Task: estimate the r2SCAN result for CsMg2Zn2As3 (Pmmm).
Answer: lattice parameter along the a axis 4.211 Å, lattice constant b 4.412 Å and lattice parameter c 10.78 Å

Q: What does PBEsol give for Ru2BC3 (Fmm2)?
A: The near-Fermi-level density of states (DOS, window half-width ≈ 0.4 eV) is 0.556 states/eV per atom, the isotropic shear modulus μ (Hill approximation) is 130.1 GPa, the E_Hill is 339.4 GPa, the highest phonon frequency at q = 0 for the cell used in the calculation is 1312 1/cm, the ν (Hill average) is 0.304 and the polycrystalline P-wave velocity is 7.635 km s⁻¹.